compound & system & method & remark & result \\
\hline
CCN* → CN* + C* on Ir(211) & - & rev-vdW-DF2 & this method missed its lab check & activation energy from the adsorbed reactant 0.96 eV \\
surface reaction CCHCCHCC_ads → CCHCC_ads + CHC_ads over Ru(10$\bar{1}$5) & - & optB88-vdW//rev-vdW-DF2 & the same calculation in rev-vdW-DF2 missed its lab check & activation energy from the adsorbed reactant 0.94 eV \\
breakdown of CH$_2$NC already adsorbed on Ni/Si-terminated NiSi(111) into CH$_2$* and CN* & - & r2SCAN+rVV10//rev-vdW-DF2 & the same calculation in rev-vdW-DF2 missed its lab check; the surface itself rearranges & activation energy from the adsorbed reactant 1.52 eV \\
the reaction Mo((CH3)3CN)(N(CH3)2)2* → Mo(N(CH3)2)2* + (CH3)3CN* on Si-terminated hexagonal MoSi2(10-11) & - & r2SCAN+rVV10//rev-vdW-DF2 & the same calculation in rev-vdW-DF2 missed its lab check; the saddle has no imaginary mode on a rigid slab & activation energy from the adsorbed reactant 0.51 eV \\
CH$_2$CCH* → CH$_2$* + CHC* step on Si-terminated RhSi(011), MnP prototype, with b < a < c & - & r2SCAN+rVV10//rev-vdW-DF2 & the same calculation in rev-vdW-DF2 missed its lab check & activation energy from the adsorbed reactant 1.78 eV \\
the reaction CH3C(CH2)O* → CH3CO* + CH2* on Mo(110) & - & r2SCAN+rVV10//rev-vdW-DF2 & the same calculation in rev-vdW-DF2 missed its lab check & activation energy from the adsorbed reactant 0.72 eV \\
reaction CCHC* → CHC* + C* on Rh(111) precovered with 4.0 CO per nm² & cell cross-section 1.01 nm^2 & r2SCAN+rVV10//rev-vdW-DF2 & the same calculation in rev-vdW-DF2 missed its lab check on clean surfaces' barriers; the slab's lower magnetic state isn't used & activation energy from the adsorbed reactant 1.25 eV; reverse barrier referenced to the products adsorbed separately 1.21 eV; ΔE$_a$,app (covered − clean), with gas-phase reference states 0.20 eV \\
the reaction SiF2I2* → SiF2I* + I* on Si-terminated C49-TiSi2(021) (axes a < c < b) & - & optB88-vdW//rev-vdW-DF2 & the same calculation in rev-vdW-DF2 missed its lab check & activation energy from the adsorbed reactant 0.16 eV; energy of the activated complex relative to the reactant in the gas phase -0.39 eV \\
loss of one F atom from adsorbed SiCl$_3$F to the surface, forming SiCl$_3$* and F*, on Si-terminated NiSi$_2$(111) & - & RPBE//rev-vdW-DF2 & only an estimate, as no saddle converged; the reactant is unbound in this method, so this means little & activation energy from the adsorbed reactant 0.98 eV \\
Ta(CO)$_4$* → Ta(CO)$_3$* + CO* on Al-terminated Al$_3$Ta(110) & - & optB88-vdW//rev-vdW-DF2 & the same calculation in rev-vdW-DF2 missed its lab check & activation energy from the adsorbed reactant 0.49 eV \\
splitting of surface-bound BN into adsorbed boron and nitrogen atoms on Si-terminated CoSi$_2$(111) & - & optB88-vdW//rev-vdW-DF2 & the same calculation in rev-vdW-DF2 missed its lab check; the saddle has no imaginary mode on a rigid slab & activation energy from the adsorbed reactant 1.95 eV \\
loss of one H atom from adsorbed RuH$_2$(PF$_3$)$_3$ to the surface, forming RuH(PF$_3$)$_3$* and H*, on Al-terminated RuAl(100) & - & r2SCAN+rVV10//rev-vdW-DF2 & the same calculation in rev-vdW-DF2 missed its lab check & activation energy from the adsorbed reactant 0.16 eV \\
Mo(NH$_2$)I* decomposition to Mo(NH$_2$)* + I* over Mo/N-terminated β-Mo$_2$N(001) & - & rev-vdW-DF2 & this method missed its lab check; the program warned about an electronic state & activation energy from the adsorbed reactant 0.28 eV \\
elementary step AlBrCl2* → AlCl2* + Br* on the Al-terminated (110) surface of γ-TiAl & - & rev-vdW-DF2 & this method missed its lab check & activation energy from the adsorbed reactant 0.13 eV; energy of the activated complex relative to the reactant in the gas phase -1.91 eV \\
surface dissociation step CH$_3$CHCHC(CH$_3$)O* + * → CH$_3$CCHC(CH$_3$)O* + H* on Al/Rh-terminated RhAl(110) & - & RPBE//rev-vdW-DF2 & - & activation energy from the adsorbed reactant 0.85 eV; energy of the activated complex relative to the reactant in the gas phase 0.62 eV \\
CH$_3$C* ⟶ CH$_2$C* + H* at the Ni-terminated (100) facet of δ-phase Ni$_2$Si (lattice constants b < a < c) & - & optB88-vdW//rev-vdW-DF2 & the same calculation in rev-vdW-DF2 missed its lab check & activation energy from the adsorbed reactant 0.47 eV \\
breakdown of CCNC already adsorbed on Al/Co-terminated CoAl(110) into C2* and CN* & - & rev-vdW-DF2 & this method missed its lab check & activation energy from the adsorbed reactant 0.80 eV \\
reaction Ru(acac)2(CO)* → Ru(acac)(CO)* + acac* on Ru/Si-terminated CsCl-type RuSi(110) & acac: acetylacetonate & r2SCAN+rVV10//rev-vdW-DF2 & the same calculation in rev-vdW-DF2 missed its lab check & activation energy from the adsorbed reactant 0.51 eV \\
decomposition of adsorbed Ti(CH$_3$CH(CH$_2$)CH$_3$)F$_3$ into adsorbed TiF$_3$ and adsorbed CH$_3$CH(CH$_2$)CH$_3$ on the Al-terminated (110) surface of Al$_3$Ti & - & optB88-vdW//rev-vdW-DF2 & the same calculation in rev-vdW-DF2 missed its lab check; the saddle has no imaginary mode on a rigid slab; the program warned about an electronic state & activation energy from the adsorbed reactant 0.91 eV \\
surface reaction HCOOH_ads → HCO_ads + OH_ads over Co(0001) & - & rev-vdW-DF2 & this method missed its lab check; the barrier may be far too high, as the path may not begin at the reactant's lowest pose & activation energy from the adsorbed reactant 0.64 eV; energy of the activated complex relative to the reactant in the gas phase -0.01 eV \\